Simulation summary

Task: estimate the harmonic transition-state theory on r2SCAN+rVV10//rev-vdW-DF2 result for the decomposition of surface-bound RhH(PF3)4 to surface-bound Rh(PF3)4 and H on Rh(111) with 5.7 coadsorbed NH per nm² (lateral cell area: 1.57 nm²) (remark: the same calculation in rev-vdW-DF2 missed its lab check on clean surfaces' barriers; an adsorbed state may be short-lived; the slab's lower magnetic state isn't used; may be too fast, as any rise to the separated fragments isn't counted).
Answer: log10 kf(200 °C) in s⁻¹ 12.4, log10 kf(300 °C) in s⁻¹ 12.5 and log10 kf(400 °C) in s⁻¹ 12.6